First-principles data

Task: estimate the r²SCAN+U and HSE06 result for the chromium zirconium niobium oxide CrZrNbO6 (space group P42nm, no. 102).
Answer: largest longitudinal e 0.62 C/m², largest longitudinal d 2.0 pC/N, largest shear d 3.9 pC/N, size of hydrostatic d 2.4 pC/N, largest longitudinal g 6.9 mV m/N and largest thickness coupling k2 0.4 %

Task: estimate the DFT-r2SCAN result for RbMg(CO3)F (space group P-62m).
Answer: largest longitudinal e 0.09 C/m², largest longitudinal d 1.2 pC/N, largest shear d 2.4 pC/N, size of hydrostatic d 0.0 pC/N, largest longitudinal g 18.6 mV m/N and largest thickness coupling k2 0.1 %

Q: What does r²SCAN+U and HSE06 give for the magnesium vanadium oxide MgV5O10 (space group P1, no. 1)?
A: The largest longitudinal e is 0.94 C/m², the largest longitudinal d is 4.0 pC/N, the largest shear d is 6.4 pC/N, the size of hydrostatic d is 4.3 pC/N, the largest longitudinal g is 22.6 mV m/N and the largest thickness coupling k2 is 2.0 %.

Q: What does DFT-r2SCAN give for the beryllium zinc tin arsenide BeZnSn2As4 (space group I-42m, no. 121)?
A: The largest longitudinal e is 0.07 C/m², the largest longitudinal d is 0.7 pC/N, the largest shear d is 1.4 pC/N, the size of hydrostatic d is 0.0 pC/N, the largest longitudinal g is 5.2 mV m/N and the largest thickness coupling k2 is 0.0 %.

Q: What does DFT-r2SCAN give for Li2O3Si (space group Cmc21, no. 36)?
A: The largest longitudinal e is 1.23 C/m², the largest longitudinal d is 10.1 pC/N, the largest shear d is 11.6 pC/N, the size of hydrostatic d is 2.4 pC/N, the largest longitudinal g is 128 mV m/N and the largest thickness coupling k2 is 13.0 %.

Q: What does r²SCAN+rVV10 and r²SCAN give for GeP2S6 (space group R3)?
A: The largest longitudinal e is 0.28 C/m², the largest longitudinal d is 4.7 pC/N, the largest shear d is 9.3 pC/N, the size of hydrostatic d is 1.0 pC/N, the largest longitudinal g is 40.1 mV m/N and the largest thickness coupling k2 is 0.6 %.

Task: estimate the r²SCAN+rVV10 and r²SCAN result for Sr2MgAs2 (space group Cmc21).
Answer: largest longitudinal e 0.43 C/m², largest longitudinal d 12.3 pC/N, largest shear d 19.9 pC/N, size of hydrostatic d 2.3 pC/N, largest longitudinal g 94.4 mV m/N and largest thickness coupling k2 2.5 %

Task: estimate the r²SCAN and HSE06 result for the silver magnesium tungsten oxide AgMg2WO6 (space group P1, no. 1).
Answer: largest longitudinal e 1.94 C/m², largest longitudinal d 17.4 pC/N, largest shear d 40.7 pC/N, size of hydrostatic d 4.5 pC/N, largest longitudinal g 88.8 mV m/N and largest thickness coupling k2 8.1 %

Task: estimate the r²SCAN+rVV10 and r²SCAN result for Ge3S4Sn (space group Pm, no. 6).
Answer: largest longitudinal e 0.47 C/m², largest longitudinal d 10.8 pC/N, largest shear d 14.8 pC/N, size of hydrostatic d 12.5 pC/N, largest longitudinal g 61.8 mV m/N and largest thickness coupling k2 2.4 %

Task: estimate the DFT-r2SCAN result for 15R-SZn (space group R3m, no. 160).
Answer: largest longitudinal e 0.17 C/m², largest longitudinal d 1.8 pC/N, largest shear d 3.4 pC/N, size of hydrostatic d 0.5 pC/N, largest longitudinal g 23.3 mV m/N and largest thickness coupling k2 0.2 %

Q: What does r²SCAN+rVV10 and r²SCAN give for Mg5STe4 (space group I-4m2, no. 119)?
A: The largest longitudinal e is 0.22 C/m², the largest longitudinal d is 5.6 pC/N, the largest shear d is 10.7 pC/N, the size of hydrostatic d is 0.0 pC/N, the largest longitudinal g is 85.3 mV m/N and the largest thickness coupling k2 is 1.1 %.

Task: estimate the DFT-r2SCAN result for AgCu2PS4 (space group Pmn21, no. 31).
Answer: largest longitudinal e 0.29 C/m², largest longitudinal d 3.3 pC/N, largest shear d 5.6 pC/N, size of hydrostatic d 0.3 pC/N, largest longitudinal g 38.7 mV m/N and largest thickness coupling k2 0.7 %

Task: estimate the r²SCAN+rVV10 and r²SCAN result for cinnabar HgTe.
Answer: largest longitudinal e 0.42 C/m², largest longitudinal d 39.0 pC/N, largest shear d 97.5 pC/N, size of hydrostatic d 0.0 pC/N, largest longitudinal g 112 mV m/N and largest thickness coupling k2 1.6 %

Task: estimate the r²SCAN+U and HSE06 result for FeMgO14P4V (space group P1, no. 1).
Answer: largest longitudinal e 0.44 C/m², largest longitudinal d 3.7 pC/N, largest shear d 4.0 pC/N, size of hydrostatic d 5.2 pC/N, largest longitudinal g 50.8 mV m/N and largest thickness coupling k2 2.3 %

Task: estimate the DFT-r2SCAN result for the lead titanium oxide Pb3TiO5 (space group P21, no. 4).
Answer: largest longitudinal e 0.31 C/m², largest longitudinal d 6.9 pC/N, largest shear d 15.3 pC/N, size of hydrostatic d 4.3 pC/N, largest longitudinal g 46.2 mV m/N and largest thickness coupling k2 1.2 %

Task: estimate the r²SCAN+rVV10 and r²SCAN result for the silver copper tantalum telluride Ag2CuTaTe4 (space group P-42m, no. 111).
Answer: largest longitudinal e 0.11 C/m², largest longitudinal d 4.7 pC/N, largest shear d 11.3 pC/N, size of hydrostatic d 0.0 pC/N, largest longitudinal g 67.4 mV m/N and largest thickness coupling k2 0.4 %